[HSE06] WAlO₄ (Cmmm, #65) (remark: doubtful: it includes the strain energy of another functional's geometry): E_form = -2.48 eV atom⁻¹
[r²SCAN] ordered Ba₀.₅Ca₀.₅Mg₂Sb₂ (Cmme, #67): E_form = -0.79 eV atom⁻¹
[AM05] Cu₂InMnSe₄ (I4̄2m, #121) (remark: doubtful: it includes the strain energy of another functional's geometry): E_form = -0.32 eV atom⁻¹
[OFR2] ZnZr4In5 (P4/mmm) (remark: doubtful: it includes the strain energy of another functional's geometry): E_form = -0.27 eV atom⁻¹
[MS2] RhCuAl₄ (C2/m, #12) (remark: doubtful: it includes the strain energy of another functional's geometry): E_form = -0.41 eV atom⁻¹
[SevenNet-l3i5 (machine-learned potential)] EuNiSnGe₂ (I4mm, #107): E_form = -0.50 eV atom⁻¹
[PET-OMat-S (machine-learned potential)] PdIr₃GeSi₃ (R3, #146): E_form = -0.43 eV atom⁻¹
[LDA] Sn₄HgSeTe₄ (I4mm, #107): E_form = -0.23 eV atom⁻¹
[SevenNet-0 (machine-learned potential)] Cd5S3Se2 (Cm): E_form = -0.63 eV atom⁻¹
[PET-MAD-S 1.6 (machine-learned potential)] Pd2C (I4/mcm): E_form = 0.86 eV atom⁻¹
[TPSS] SnO₂ (Pbca, #61): E_form = -1.67 eV atom⁻¹ [experimental value: SnO2 (tetragonal, P42/mnm): formation enthalpy -581 kJ/mol (293 K)]
[PBEsol] CdTiTeO₆ (P3̄1m, #162): E_form = -1.64 eV atom⁻¹
[PBEsol] Pd₄AgCuAl₂ (R3̄m, #166): E_form = -0.58 eV atom⁻¹
[HSE06] GdY₃Al₄O₁₂ (Pm, #6) (remark: doubtful: it includes the strain energy of another functional's geometry): E_form = -3.46 eV atom⁻¹
[PET-MAD-S 1.6 (machine-learned potential)] Pd₇Al (P1̄, #2): E_form = -0.34 eV atom⁻¹
[r²SCAN] PdRu8 (I4/mmm): E_form = 0.13 eV atom⁻¹
[SevenNet-0 (machine-learned potential)] LaLuAl₂O₆ (P4/mmm, #123): E_form = -3.25 eV atom⁻¹
[PBEsol] CoCu₂In₃ (P3̄m1, #164): E_form = 0.10 eV atom⁻¹
[r2SCAN+D3(BJ)+SOC] C₅H₃Cl₂HgI₂P (C2/c, #15): E_form = -0.15 eV atom⁻¹
[PBEsol] TiCo₃Pt₅ (Imm2, #44): E_form = -0.34 eV atom⁻¹
[PBEsol] TiGe2O6 (P-31m): E_form = -2.18 eV atom⁻¹
[HSE06] TlSe-type In₀.₅Ga₀.₅Te (remark: doubtful: it includes the strain energy of another functional's geometry): E_form = -0.37 eV atom⁻¹
[SOGGA] Ni₂FeCo (I4̄m2, #119) (remark: doubtful: it includes the strain energy of another functional's geometry): E_form = -0.02 eV atom⁻¹
[PET-OMat-S (machine-learned potential)] TaRuW₂Mo₂ (I4/mmm, #139): E_form = 0.05 eV atom⁻¹